DFT results

crystal & space group & case & functional & remark & magnetization M [μB per atom] \\
\hline
Co2Fe & I4/mcm & (101) surface, 5.1 Å film & TASK & - & 2.3 \\
orthorhombic Fe₂Pt₃ & Fdd2 & - & r2SCAN+rVV10 & - & 1.6 \\
cubic CrIrAl₂ & Fm3̄m & (110) surface, 6.4 Å thin film & LDA & - & 0.9 \\
Fe2CoPt & I-4m2 & (100) surface, 3.6 Å film & BEEF-vdW & - & 2.1 \\
monoclinic NiC₂N₂Se₂ & C2/m & - & r2SCAN+rVV10 & - & 0.3 \\
trigonal Co₅Pd & P3̄m1 & (101̄0) surface, 6.6 Å thin film & HSE06 & doubtful: the cells may be in different spin or electronic states, so their differences needn't come from the stated change & 1.7 \\
orthorhombic Ti₂VO₄ & Fdd2 & (100) surface, 9.5 Å thin film & PBEsol & - & 0.2 \\
tetragonal U₂SbN₂ & I4/mmm & - & SOGGA & - & 0.6 \\
monoclinic Cr₂Ag₂SbS₆ & C2/m & (010) surface, 5.4 Å thin film & TM & - & 0.5 \\
orthorhombic MnVFe₁₆Pd₆ & Fmmm & - & r²SCAN & doubtful & 2.0 \\
orthorhombic SrNi₂ZnF₈ & Cmmm & (010) surface, 10.5 Å thin film & r2SCAN+rVV10 & - & 0.3 \\
Na2US3 & C2/m & - & rVV10 & - & 0.3 \\
Mn6Co5Pt & Immm & (001) surface, 6.1 Å film & r²SCAN & - & 2.7 \\
hexagonal Co₃Ni & P6₃/mmc & (101̄0) surface, 8.5 Å thin film & HSE06 & doubtful: the cells may be in different spin or electronic states, so their differences needn't come from the stated change & 1.6 \\
cubic NaRhF₆ & Fm3̄m & - & HSE06 & - & 0.2 \\
Mn3Co7 & P4/mmm & (101) surface, 4.8 Å film & PBEsol & not the ground state; doubtful & 1.2 \\